Formula	Space group	Case	Method	Remark	Result
surface reaction SiCl₂I* → SiCl₂* + I* on the Ni-terminated δ-Ni₂Si(100) surface (axes b < a < c)	-	-	optB88-vdW//rev-vdW-DF2	the same calculation in rev-vdW-DF2 missed its lab check; a bond is so stretched that an adsorbate may be little more than its pieces	ETS − EIS, with the adsorbed reactant as initial state 0.29 eV
layered hexagonal (held flat) Zn0.67Mg0.33O with Sn on 2.08% of the cation sites and compensating vacancies on 2.08% of the cation sites	-	stress-free, one quasi-random Zn30Mg16SnO48 cell	r2SCAN+rVV10	-	effective coordination number of O 4.5; mean bond length around O 2.029 angstrom
the gas-phase dissociative ionization e⁻ + GeCl2(NMe2) → GeCl(NMe2)⁺ + Cl + 2 e⁻	-	-	r2SCAN-D4//ωB97X-D3(BJ)	not checked against measurements	thermodynamic threshold energy at 0 K 10.42 eV
gaseous Nb(NtBu)Cl	-	name: (tert-butylimido)chloroniobium	binary-encounter-Bethe (BEB) theory on Hartree-Fock orbitals with an ωB97M-V threshold	not checked against measurements; Hartree-Fock's electronic state may differ from DFT's	Maxwell-averaged electron ionisation rate coefficient ⟨σv⟩ at Te = 2 eV 9e-16 m³/s; Maxwell-averaged electron ionisation rate coefficient ⟨σv⟩ at Te = 3 eV 5.6e-15 m³/s; Maxwell-averaged electron ionisation rate coefficient ⟨σv⟩ at Te = 5 eV 3.1e-14 m³/s; Maxwell-averaged electron ionisation rate coefficient ⟨σv⟩ at Te = 10 eV 1.5e-13 m³/s
gas-phase dissociative electron attachment e⁻ + WOCl4(OMe2) → WCl4(OMe2)⁻ + O	-	-	B2GP-PLYP-D3(BJ)//ωB97X-D3(BJ)	not checked against measurements	thermodynamic threshold energy at 0 K 4.47 eV
amorphous SiO2 with 4.1 OH per nm²	-	etch step (*O)SiF3 + HF(g) → *OH + SiF4(g) (HF breaking the last Si-O back bond, with a neighbouring group of the surface as the proton's relay; once the site has reacted with 2 HF), at a site where one Si atom starts bonded to F at 1.56, F at 1.57, F at 1.57, O at 1.60 Å, 1.45 nm² cell	transition-state theory on ωB97M-V//r2SCAN+rVV10 with a CCSD(T) cluster correction	r2SCAN+rVV10 missed its lab check on barriers; a lower path may exist; one patch of a glass that a learned potential made; one site of one small amorphous model; the surface is metastable, as it has a lower form	log10 of the rate of passing over the activation barrier in s⁻¹ per available site, gas reactant at 1 Torr, 25 °C -5.7; log10 of the rate of passing over the activation barrier in s⁻¹ per available site, gas reactant at 1 Torr, 250 °C -2.7; log10 of the rate of passing over the activation barrier in s⁻¹ per available site, gas reactant at 1 Torr, 600 °C -1.0; log10 of the rate constant (s⁻¹) from the adsorbed state at 25 °C -4.4; log10 of the rate constant (s⁻¹) from the adsorbed state at 250 °C 2.3; log10 of the rate constant (s⁻¹) from the adsorbed state at 600 °C 5.9
amorphous indium gallium zinc oxide with an atomic ratio of In:Ga:Zn = 3:1:1	-	42 In atoms, defect-free, quenched sample 1	LAK on r2SCAN geometries	such values missed their lab check, which had only other elements; a learned potential made the glass	overall mean magnitude of the ¹¹⁵In NMR quadrupolar coupling C_Q 184 MHz; mean absolute ¹¹⁵In C_Q of the 21 InO5 sites 179 MHz; mean absolute ¹¹⁵In C_Q of the 20 InO6 sites 182 MHz
a-InGaZnO₄ cooled at a rate of 270 × 10¹² K/s	-	O atom (bonded to 3 In at 2.06 to 2.13 Å), defect-free, quenched sample 2	LAK on r2SCAN geometries	such values missed their lab check; a learned potential made the glass	¹⁷O quadrupole coupling C_Q (eQV_zz/h) 3.20 MHz
wurtzite ZnO	P63mc	N on O's site, in its lowest form at each charge	HSE06 hybrid DFT	not checked against measurements	minimum principal component of the elastic dipole tensor, charge state -1, Fermi level at the valence band maximum (positive for expansion) 0.4 eV; middle eigenvalue of the elastic dipole tensor, charge state -1, EF at the valence band maximum (positive for lattice expansion) 0.4 eV; P1 in the -1 charge state for EF = Ev (elastic dipole principal values ordered P1 ≥ P2 ≥ P3, positive for dilatation of the crystal) 1.3 eV
MoO₂Cl₂ adsorbed on amorphous HfO₂ (F: 6.7 nm⁻²)	-	coverage 0.84 per nm², intact	HSE06-D3//r2SCAN+rVV10	not checked against measurements; one small patch, and a learned potential made the glass; the surface is metastable, as it has a lower form; at best metastable, as a reacted form is lower in r2SCAN+rVV10	adsorption energy E_ads (negative = exothermic) -1.45 eV
clean Ru(0001) surface	-	reaction Ru(EtCp)2 → C14H17Ru* + H* (by C-H scission; Ru(EtCp)2 = bis(ethylcyclopentadienyl)ruthenium) at a full inhibitor layer of (dimethylamino)trimethylsilane (bound by SiMe3(NMe2) → SiC5H14N* + ½ H2; 1.9 per nm²), less one molecule per cell,, 1.57 nm² cell, gas at 10 Pa	transition-state theory on r2SCAN+rVV10	not checked against measurements; an unconfirmed saddle; with estimated vibrations	log10 of the backward rate constant (s⁻¹) at 250 °C 10.8; decadic logarithm of the reaction probability per incident molecule at 250 °C 0.0
zinc-blende SiGe	-	Vac_Si-Vac_Ge pair, an ordered alloy, charge -1, spin 1/2, about C1 symmetry, nucleus: Si with 3 Ge at 2.47 to 2.61 Å and 2 Si at 2.78 to 2.82 Å, 4.41 Å from the atom with the most spin	DD-PBE0 on HSE06 geometries	the ground state is unsure; sensitive to the k-mesh	spin-up minus spin-down electron count in the atom's Voronoi cell 0.026 electrons